DFT results

At the WC level, orthorhombic CaPdAg intermetallic in Imma, #74 shows a N(E) within ~0.4 eV of E_F of 0.346 states/eV per atom. According to r2SCAN+rVV10, substitutional Sb on the Te site (Sb_Te) (site 2 of 2) in trigonal MoTa2Se4Te2 in P3m1, #156 (on 1 of 8 sublattice sites) has a cell parameter a of 3.467 Å, a c-axis length of 20.73 Å, an average distance from the impurity site to the 3 nearest atoms of 2.770 Å and a volumetric strain based on volume per atom of -0.299 %. According to DFT (LDA), a neutral Zr vacancy (site 1 of 4) in Zr4VCN4 in P1 (30-atom cell) has a N(E) within ~0.4 eV of E_F of 0.342 states/eV per atom. At the DFT (r2SCAN) level, a Gd substitutional (Gd_Ru) in Ru (on 1 of 36 sublattice sites) shows a N(E) within ~0.4 eV of E_F of 0.838 states/eV per atom, a spin polarisation of the electronic states near the Fermi level of -0.23 %, a net spin magnetic moment per cell of 7.034 Bohr magnetons and a largest atomic spin magnetic moment of 7.023 Bohr magnetons.